First-principles data

compound & space group & case & theory & remark & surface energy [J/m2] \\
\hline
tetragonal SrTe$_2$ & I4/mcm & (1 0 0) surface plane, 10.4 Å film & mBEEF & doubtful: it includes the strain energy of another functional's geometry & 0.36 \\
rhombohedral La$_2$Rh & R$\bar{3}$m & (11$\bar{2}$0) surface plane, 10.6 Å film & PBEsol & - & 1.01 \\
rhombohedral SrMg$_2$Zn$_2$In$_2$ & R$\bar{3}$m & (11$\bar{2}$0) surface plane, 9.2 Å film & PBEsol & - & 0.78 \\
orthorhombic FeAl$_5$ & Pmma & (0 0 1) surface plane, 6.9 Å film & LDA & doubtful: it includes the strain energy of another functional's geometry & 1.44 \\
monoclinic Y$_4$CuIn & P2$_1$/m & (0 0 1) surface plane, 8.4 Å film & PET-MAD-S 1.6 (machine-learned potential) & - & 1.14 \\
tetragonal NbZnGa & P4/nmm & (0 0 1) surface plane, 13.6 Å film & HISS & doubtful: it includes the strain energy of another functional's geometry & 2.28 \\
tetragonal WIr$_2$Al & P4/mmm & (1 1 0) surface plane, 8.0 Å film & PBEsol & - & 3.16 \\
tetragonal TaRh$_4$Al$_5$ & P4/mmm & (1 1 0) surface plane, 8.3 Å film & HSE06 & doubtful: it includes the strain energy of another functional's geometry & 2.11 \\
hexagonal Hf$_2$As & P$\bar{6}$2m & (10$\bar{1}$0) surface plane, 18.7 Å film & PBEsol & - & 1.57 \\
hexagonal Mg$_4$Pt$_2$InAl & P$\bar{6}$m2 & (11$\bar{2}$0) surface plane, 4.5 Å film & HSE06 & doubtful: it includes the strain energy of another functional's geometry & 1.02 \\
YbFe2 & P63/mmc & (10-10) surface, 4.3 Å film & PBEsol & doubtful & 1.34 \\
Nb8Ni & I4/mmm & (100) surface, 19.1 Å film & HISS & doubtful: it includes the strain energy of another functional's geometry & 2.78 \\
monoclinic V$_5$Pd$_7$ & C2/m & (1 1 0) surface plane, 10.3 Å film & PET-MAD-S 1.6 (machine-learned potential) & - & 2.29 \\
tetragonal ordered ZnSe$_{0.2}$Te$_{0.8}$ & I$\bar{4}$m2 & (1 0 0) surface plane, 8.5 Å film & HISS & doubtful: it includes the strain energy of another functional's geometry & 0.32 \\
tetragonal TaIr & P4/mmm & (1 1 0) surface plane, 8.1 Å film & PBEsol & - & 3.28 \\
tetragonal La$_4$YAu$_5$ & P4/mmm & (1 1 0) surface plane, 10.4 Å film & HSE06 & doubtful: it includes the strain energy of another functional's geometry & 0.79 \\
orthorhombic Zr$_3$Ir$_2$NiZnAl$_2$ & Amm2 & (0 1 0) surface plane, 18.3 Å film & PBEsol & - & 2.36 \\
orthorhombic Zn$_2$CdTe$_3$ & Cmc2$_1$ & (1 0 0) surface plane, 13.1 Å film & r2SCAN+rVV10 & - & 0.37 \\
AuAl & I4/mcm & (101) surface, 10.5 Å film & PBEsol+D3(BJ) & doubtful: it includes the strain energy of another functional's geometry & 1.53 \\
tetragonal Co$_8$Si & I4/mmm & (1 1 0) surface plane, 20.8 Å film & AM05 & doubtful: it includes the strain energy of another functional's geometry & 3.31 \\
tetragonal YNi$_4$As$_2$ & P4$_2$/mnm & (0 0 1) surface plane, 3.7 Å film & r2SCAN & - & 1.50 \\
monoclinic Cd$_2$Zn$_3$Se$_2$Te$_3$ & Cm & (0 1 0) surface plane, 4.3 Å film & PET-OMat-S (machine-learned potential) & - & 0.18 \\
Ca2Pd2Cu & Immm & (100) surface, 8.5 Å film & PBEsol & - & 1.10 \\
Ta3MoGa2C2 & P3m1 & (11-20) surface, 7.7 Å film & HISS+SOC & doubtful: it includes the strain energy of another functional's geometry & 2.81 \\